[DFT-r2SCAN] ScMgIn6 (P4/mmm): optical dielectric constant (real part, 633 nm) = -25, imaginary dielectric function ε_2(633 nm) = 25